Calculated properties

HgCd2S3 in P63mc by PBE0@PBE → computed direct gap E_g,dir 1.935 eV